First-principles data

Compound & Space group & System & Theory & Remark & Quadrupole coupling eQVzz/h of ⁴⁷Ti [MHz] \\
\hline
rutile titanium dioxide & P4$_2$/mnm & substitutional vanadium impurity at the Ti site, charge -1, spin 1, about D2h symmetry, nucleus: Ti with 6 O at 1.89 to 2.00 Å, 2.92 Å from the atom with the most spin, mean of 2 alike & PBEsol on HSE06 geometries & not checked against measurements & 18.4 \\